Computed values

At the DFT-PBE level, a neutral missing Ge atom (v_Ge) in Ge₃N₄ [No. 220] (28-atom cell) shows a net spin moment of the cell of 4.001 μB.
At the PBEsol+D3(BJ) level, a neutral missing Sb atom (v_Sb) in tetragonal double perovskite GaO₆SbSr₂ (40-atom cell) shows a net spin moment of the cell of 5 μB and a largest spin moment on one atom of 0.613 μB.
At the DFT-PBE level, a neutral Mn-on-Ga antisite (site 1 of 2) in MnGa2S4 [I-4] (35-atom cell) shows a net spin moment of the cell of 29 μB and a largest spin moment on one atom of 4.116 μB.
According to DFT-PBEsol, a Se atom occupying a Cl lattice site (Se_Cl) in Cl₄Li₂Zn [No. 141] (1 in 16) (remark: doubtful) has a net spin moment of the cell of 1 μB and a largest spin moment on one atom of 0.348 μB.
According to DFT-PBEsol, a Bi atom occupying a Hg lattice site (Bi_Hg) in Hg₂MnS₃ [No. 119] (1 in 8) (remark: doubtful) has a net spin moment of the cell of 0.065 μB and a largest spin moment on one atom of 3.732 μB.
According to revTPSS, a Ba atom occupying a Rb lattice site (Ba_Rb) in LuRbSe₂ [No. 166] (1 in 7) (remark: doubtful) has a net spin moment of the cell of 0.237 μB and a largest spin moment on one atom of 0.020 μB.
According to DFT-PBE, a N atom occupying an O lattice site (N_O) (next to 1 Cd and 3 Zn) in CdO₂Zn [No. 156] (12.5% N) (remark: doubtful) has a net spin moment of the cell of 0.970 μB and a largest spin moment on one atom of 0.366 μB.
According to PW91, a neutral missing Cs atom (v_Cs) in Br₃CsIK₃ [No. 221] (32-atom cell) has a net spin moment of the cell of 1.003 μB and a largest spin moment on one atom of 0.095 μB.
According to AM05, a N atom occupying an O lattice site (N_O) (site 2 of 3) in moganite (O₂Si) [No. 15] (8.33% N) has a net spin moment of the cell of 1 μB and a largest spin moment on one atom of 0.702 μB.
According to DFT (LDA), a neutral missing Mg atom (v_Mg) (site 1 of 2) in Mg₄MnO₅ [No. 166] (40-atom cell) (remark: doubtful: the moment doesn't fit the electron count, so bands are partly filled on this k-mesh) has a net spin moment of the cell of 17.83 μB and a largest spin moment on one atom of 4.358 μB.
According to PBE+D3(BJ), a Nb atom occupying a Sn lattice site (Nb_Sn) (next to 6 S) in S₂Se₄Sn₂Ti [No. 156] (25% Nb) (remark: doubtful: the moment doesn't fit the electron count, so bands are partly filled on this k-mesh) has a net spin moment of the cell of 0.501 μB and a largest spin moment on one atom of 0.270 μB.
According to DFT-HSE06, a Fe atom occupying a Mn lattice site (Fe_Mn) in AsBiCaMn [No. 119] (under +3% of biaxial strain in the (001) plane (on the ordered crystal's own axes), 1 in 10) (remark: doubtful: the k-mesh, or the interpolation on it, may be too coarse) has a net spin moment of the cell of 1 μB.
According to DFT (LDA), a neutral missing P atom (v_P) in F₆NaP [No. 148] (32-atom cell) has a net spin moment of the cell of 5 μB and a largest spin moment on one atom of 0.825 μB.
According to DFT (LDA), a Mn atom occupying a Si lattice site (Mn_Si) (site 4 of 6) in Ge₅Si₆Sn [No. 156] (1 in 18) (remark: doubtful: the moment doesn't fit the electron count, so bands are partly filled on this k-mesh) has a net spin moment of the cell of 2.876 μB and a largest spin moment on one atom of 2.791 μB.
At the DFT-r2SCAN level, a Pb atom occupying an In lattice site (Pb_In) in Al₂Ga₃InN₆ [No. 115] (1 in 4) (remark: doubtful) shows a net spin moment of the cell of 0.111 μB and a largest spin moment on one atom of 0.016 μB.
According to PBE0, a N atom occupying a C lattice site (N_C) (5-fold site) in rhombohedral Al₄C₃ (1 in 12) (remark: doubtful) has a net spin moment of the cell of 0.000 μB and a largest spin moment on one atom of 0.000 μB.
According to DFT-PBEsol, a neutral missing Ge atom (v_Ge) in GeN₄Si₂ [No. 9] (28-atom cell) has a net spin moment of the cell of 4 μB.
According to DFT-PBEsol, a neutral missing Ge atom (v_Ge) in Ge₃N₈Si₃ [No. 146] (28-atom cell) has a net spin moment of the cell of 4 μB.
According to DFT-PBE, a neutral Zn vacancy in MgZnSe2 [P3m1] (36-atom cell) has a net spin moment of the cell of 1.999 μB and a largest spin moment on one atom of 0.211 μB.
At the DFT-PBEsol level, an Y atom occupying a Zr lattice site (Y_Zr) (site 1 of 2) in HfO₈Zr₃ [No. 25] (1 in 6) (remark: doubtful) shows a net spin moment of the cell of 0.422 μB and a largest spin moment on one atom of 0.063 μB.
At the DFT-PBEsol level, neutral H at an interstitial site (Hᵢ) in GeO₆Si₂ [No. 5] (36-atom cell) shows a net spin moment of the cell of 1 μB.
At the DFT-PBE level, Si substituting for Sb in pyrargyrite Ag3SbS3 [R3c] (1 in 4) (remark: doubtful: the moment doesn't fit the electron count, so bands are partly filled on this k-mesh) shows a net spin moment of the cell of 0.777 μB and a largest spin moment on one atom of 0.211 μB.
According to DFT-PBE, a neutral Sb interstitial in CuAu-ordered Ga2SbAs [P-4m2] (32-atom cell) (remark: doubtful: the moment doesn't fit the electron count, so bands are partly filled on this k-mesh) has a net spin moment of the cell of 0.777 μB and a largest spin moment on one atom of 0.122 μB.
At the PBE+D3(BJ) level, a neutral missing H atom (v_H) in BrClH₂Sr₂ [No. 99] (24-atom cell) shows a net spin moment of the cell of 1 μB and a largest spin moment on one atom of 0.290 μB.
At the DFT-PBE level, a neutral N vacancy (site 1 of 4) in InAl3N4 [Cm] (32-atom cell) (remark: doubtful: the moment doesn't fit the electron count, so bands are partly filled on this k-mesh) shows a net spin moment of the cell of 0.531 μB and a largest spin moment on one atom of 0.099 μB.
According to DFT-PBEsol, a Sb atom occupying a Zr lattice site (Sb_Zr) in O₆Sr₂TiZr [No. 87] (1 in 4) (remark: doubtful: the moment doesn't fit the electron count, so bands are partly filled on this k-mesh) has a net spin moment of the cell of 0.655 μB and a largest spin moment on one atom of 0.097 μB.
According to DFT-r2SCAN, Ge substituting for Al (site 2 of 2) in ZnAl2Se4 [I-4] (10% Ge) has a net spin moment of the cell of 1 μB and a largest spin moment on one atom of 0.154 μB.
At the DFT-PBE level, a neutral missing Al atom (v_Al) (next to 1 As and 3 Sb) in Al₂AsSb [No. 156] (36-atom cell) (remark: doubtful) shows a net spin moment of the cell of 0.235 μB and a largest spin moment on one atom of 0.033 μB.
At the DFT-HSE06 level, Ga substituting for Mg in wurtzite MgTe [P63mc] (1 in 18) (remark: doubtful) shows a net spin moment of the cell of 1 μB.
According to DFT-PBEsol, a vanadium atom occupying a Ti lattice site (site 2 of 2) in BaO₆SrTi₂ [No. 6] (25% V) (remark: doubtful: the moment doesn't fit the electron count, so bands are partly filled on this k-mesh) has a net spin moment of the cell of 0.754 μB and a largest spin moment on one atom of 0.556 μB.
According to PBEsol+D3(BJ), a Cd atom occupying an Al lattice site (Cd_Al) (site 1 of 2) in AlF₃ [No. 63] (1 in 6) has a net spin moment of the cell of 1 μB and a largest spin moment on one atom of 0.155 μB.
According to LDA (VWN), a neutral Zn vacancy in MgZnO2 [R-3m] (under -3% of biaxial strain in the (0001) plane ({111} on the underlying cubic axes), 28-atom cell) (remark: doubtful: the moment doesn't fit the electron count, so bands are partly filled on this k-mesh) has a net spin moment of the cell of 0.722 μB and a largest spin moment on one atom of 0.048 μB.